Computed values

compound; space group; functional; ΘD (elastic) [K]; expt.
PbHgSeTe; R3m; GGA-PBEsol; 123.3; -
bct Sn; I4/mmm; GGA-PBEsol; 157.4; Sn (I41/amd): Debye temperature = 196 K (calorimetric)
In2Ga3Sb5; C2; r2SCAN+SOC; 237.3; -
hexagonal magnesium diboride; -; r²SCAN; 1068; Debye temperature = 750 K (AlB2 type, calorimetric, specific heat)